Simulation summary

Task: estimate the DFT (r2SCAN) result for orthorhombic Mo2ReSi6 in Fmmm.
Answer: calculated density 7.63 g/cm³, cohesive energy Ec 5.60 eV/atom and electronic density of states at the Fermi level N(EF) 0.243 per eV per atom

Task: estimate the hybrid DFT (HSE06) result for trigonal potassium tellurite in P-3.
Answer: calculated direct gap Eg^dir 4.98 eV and bandgap calculated with spin–orbit coupling (SOC) 4.74 eV